Simulation summary

Ga$_{3}$BNSb$_{3}$ (Amm2, #38) | PBEsol | computed band gap 0.00 eV
MoTaSe$_{2}$Te$_{2}$ (P3m1, #156), ε$_{biax}$ = +0.8% in the (0001) plane | rVV10 | computed band gap 0.00 eV
TiTa2W3 (P2/m) | HSE06 | volume 16.5 Å^3/atom
Pt$_{8}$IrMo (P4/m, #83) | r2SCAN | density of electronic states g(E) within roughly 0.4 eV on either side of the Fermi level 0.913 states/eV per atom | highest zone-center phonon frequency of the computed cell 188.9 cm^-1 | E$_{mix}$ (ref. IrPt$_{4}$ and MoPt$_{4}$, both I4/m) -30.08 meV/atom
TaRbSCl$_{4}$ (C2, #5), ε$_{biax}$ = +1% in the (010) plane | PBEsol | E$_{strained}$ − E$_{unstrained}$ 0.302 meV/atom | average in-plane stress (tensile positive) 0.175 GPa
Cu$_{8}$TiZrSc$_{2}$ (I4/mmm, #139) | PBEsol+DMFT | maximum dynamically screened moment of a d shell in the paramagnetic state 0.564 μB | largest instantaneous d-shell moment m$_{inst}$ 1.712 μB | quasiparticle mass renormalisation 1.349
Rb$_{2}$TeBr$_{4}$I$_{2}$ (C2/m, #12) | PBEsol | m$_{e}$* 0.40 m_0
LaAlF6 (Fm-3m) | PBEsol | volume 17.6 Å^3/atom
Os$_{2}$YLaGe$_{2}$Si$_{4}$ (Amm2, #38) | SevenNet-l3i5 (machine-learned potential) | bulk modulus 111 GPa
L12 Mn3Ge (Pm-3m), +2% biaxial strain in the (001) plane | r2SCAN | volume 13.8 Å^3/atom
In2Al5Sb7 (R3m) | r2SCAN (remark: without LO-TO splitting) | highest Γ-point phonon frequency 327 cm^-1
CdMgSSe (Pmm2, #25), ε$_{biax}$ = +1.6% in the (010) plane | BEEF-vdW | volume 27.2 Å^3/atom